DFT results

ωB97M-V//ωB97X-D3(BJ) gives gaseous ZrCpH2⁻ (triplet, anion of: (cyclopentadienyl)dihydridozirconium) (remark: the singlet is spin-contaminated, so the true gap may differ much) an electronic energy of the singlet state with respect to the triplet state of 0.18 eV. r2SCAN-D4/SMD//B3LYP-D4 gives the aqueous-phase hydrolysis of the Ge-O linkage by H3O⁺ in the Ge(OH)2F-OGe(OH)3 cluster representing GeO2 (1 M etchant, 3 more waters treated explicitly, associative channel) (remark: this method missed its lab check; probably too high, as the hydronium must stay beside the bond) a relative Gibbs energy of TS4 (Ge-O bond breaking, 25 °C, separated reactants set to zero) of 42.4 kJ/mol and a relative free energy of the product complex (PC) at 25 °C, with the sum of the isolated reactants set to zero of 28.6 kJ/mol. optB88-vdW//r2SCAN+rVV10 predicts that the reaction HfCp(NMe2)3 → C11H22HfN3* + H* (by C-H scission; HfCp(NMe2)3 = (cyclopentadienyl)tris(dimethylamido)hafnium) at a full inhibitor layer of HCOOH (bound by HCOOH → CHO2* + ½ H2; 7.4 per nm²), less one molecule per cell, on bare W(110) (1.48 nm² cell) (remark: not checked against measurements; a product has no bond to the surface, and might desorb) has a reaction energy before product desorption, relative to the separated reactants of -0.27 eV. HSE06 ΔSCF predicts that a Si atom (bonded to 1 H at 1.46 Å, 1 O at 1.66 Å and 2 Si at 2.37 to 2.38 Å; bonded to the added H; 2.6 Å into the Si from the interface) at a regular Si-Si bond with added H and NH2 (charge 0; 0.4 Å into the Si from the interface) in a stack of SiO2 film on the Si(001) substrate in model 2 (remark: atoms' shifts narrowly missed their lab check; one small model of the interface; the frozen core made Si's shifts 12% too large in test molecules) has a defect-induced shift in the Si 2p binding energy of the same atom of -0.09 eV. optB88-vdW//rev-vdW-DF2 predicts that C6H6 on N/Ti-terminated TiN(100) (remark: the same calculation in rev-vdW-DF2 missed its lab check on binding energies) has a harmonic ΔG_ads at 200 °C, 10 Pa of 0.35 eV, a harmonic ΔG_ads at 300 °C, 10 Pa of 0.57 eV and a harmonic ΔG_ads at 400 °C, 10 Pa of 0.78 eV. ωB97X-D3(BJ) predicts that gaseous GaF3(CO) (name: carbonyltrifluorogallium) has a zero-point energy correction of 0.366 eV, a lowest harmonic frequency of 56 cm-1 and a max. harmonic vib. freq. of 2334 cm-1. r2SCAN + Boltzmann transport with a constant mean free path gives intermetallic Zr2Be17 (R-3m) (crystal structure from r2SCAN) (remark: this method missed its lab check; the bands' parts of the mean Hall coefficient nearly cancel, so unequal scattering could change even its sign) an apparent carrier density 1/(e·abs(⟨R_H⟩)) at 295 K of 6.18 ×10²² cm⁻³ and a Hall mobility at 295 K divided by the mean free path in nm of 0.553 cm² V⁻¹ s⁻¹. scalar-relativistic PBE0 predicts that an isolated pair of neutral Cr and Rh atoms (lowest electronic state found, relative to the separate atoms) (remark: not checked against measurements) has a potential energy of interaction with the atoms 0.6 Å apart of 984.2 eV, a potential energy of interaction with the atoms 0.7 Å apart of 536.7 eV, a potential energy of interaction with the atoms 0.8 Å apart of 302.2 eV, a potential energy of interaction with the atoms 0.9 Å apart of 176.6 eV, a potential energy of interaction with the atoms 1 Å apart of 105.0 eV and a potential energy of interaction with the atoms 1.1 Å apart of 62.38 eV. DFT-r2SCAN predicts that the H–O complex (H(i)–O(i)) in indium gallium zinc oxide (P2/m) (cation-ordered structure, total magnetic moment 1 μB for q = +2 and 0 μB for q = +1, metastable configuration at q = +1) (remark: the pair isn't bound at some charges; one charge would lose its carrier to a band) has a mass-weighted lattice relaxation ΔQ between the +2 and +1 charge states of 3.83 amu^½ Å and a largest shift in atomic position between the relaxed +2 and +1 charge states of 1.12 Å. harmonic transition-state theory on rev-vdW-DF2 gives the reaction Ni(EtCp)* → Ni* + (EtCp)* on Ni/Si-terminated NiSi(111) (remark: this method missed its lab check on barriers; the saddle has no imaginary mode on a rigid slab; DFT didn't follow the whole path) a log10 k_f(200 °C) in s⁻¹ of 2.4, a log10 k_f(300 °C) in s⁻¹ of 4.2, a log10 k_f(400 °C) in s⁻¹ of 5.4 and a log₁₀(k_−1/s⁻¹), reverse step, per site with θ = 1 for each reacting adsorbate, T = 300 °C of 2.6. DFT-HSE06 gives a Zn interstitial defect in germanium (lowest-energy structure taken separately for each charge) a relaxation volume (charge state +1, electron reservoir at the VBM) of 17.7 Å3, a defect relaxation volume in charge state +1 at E_F = E_CBM of 25.8 Å3, a strain derivative of the defect formation energy, dE_f/dε, for biaxial tension in the (001) plane, q = +1, E_F at the VBM of -104 meV/% and a formation energy strain slope, uniaxial tension ∥ [110], q = +1, E_F − E_VBM = 0 of -51 meV/%. DFT-r2SCAN gives Zn-site Bi in zinc monoxide (q = +3) (remark: such values missed their lab check, which had only other elements) a ΔE_B(Zn 2p) relative to the perfect crystal (initial state, mean of 3 atoms 3.2 Å from the defect centre) of 1.66 eV, a ΔE_B(Zn 2p) relative to the perfect crystal (initial state, mean of 6 atoms 3.4 Å from the defect centre) of 1.32 eV, a Zn 2p binding energy shift relative to defect-free bulk in the initial-state approximation (single atom 3.5 Å from the defect centre) of 1.32 eV and a Zn 2p binding energy shift relative to defect-free bulk in the initial-state approximation (single atom 5.3 Å from the defect centre) of 1.82 eV. DFT-r2SCAN gives an O atom (bonded to 1 In and 3 Zn; 3.25 Å from the defect) at an O vacancy (charge +2; the missing O was bonded to 3 In and 2 Zn; nearest metals In at 2.5 Å, In at 2.5 Å, Zn at 2.5 Å, In at 2.6 Å and Zn at 2.7 Å) in In-Zn-O in the amorphous phase (In:Zn at. ratio 1:5) (remark: such values missed their lab check; a learned potential made the glass; the sign means little, as η is near 1) a ¹⁷O quadrupolar coupling constant C_Q of 2.41 MHz and a quadrupole asymmetry parameter η of 0.94. DD-r2SCAN gives the vacancy–H complex (V(Ga)–H(i)) in gallium mononitride (spin magnetic moments of 2 and 1 μB in charge states 0 and -1, respectively) (remark: the spin is unsure; such values missed their lab check) a vertical emission energy for radiative capture of an electron by the defect in charge state 0 of 1.44 eV, a vertical photoionization energy for electron emission from charge state -1 of 2.66 eV, a vertical photoluminescence energy for hole capture at charge -1 of 1.03 eV and a Franck-Condon photoionization energy for hole release from charge 0 of 2.25 eV. DD-r2SCAN gives C on Si's site next to F on O's site in α-quartz SiO2 (P3221) (in its lowest form at each charge) (remark: not checked against measurements) a relaxation volume (charge state +1, electron reservoir at the VBM) of -19.0 Å3, a defect relaxation volume in charge state +1 at E_F = E_CBM of 1.6 Å3, a strain derivative of the defect formation energy, dE_f/dε, for biaxial tension in the (001) plane, q = +1, E_F at the VBM of 91 meV/%, a dE_f/dε for uniaxial stress ∥ [100] (ε > 0 in tension, q = +1, E_F = E_VBM, min. over orientations) of 16 meV/% and a max. dE_f/dε over orientations (uniaxial stress ∥ [100], tensile ε > 0, q = +1, E_F = E_VBM) of 83 meV/%. DFT-r2SCAN predicts that H_i in a stack of amorphous SiO2 between Ru(0001) electrodes at 1.1 excess O per square nanometre (interface #1, 1.1 Å from the electrode's outermost atomic layer, 10.5×10¹³/cm²) (remark: one site in one model) has a number of electrons transferred from the defect to the electrode (Bader) of -0.29, a length of the shortest bond formed by the H atom, with Ru of 1.89 Å and a Bader charge of the H atom of -0.29 e.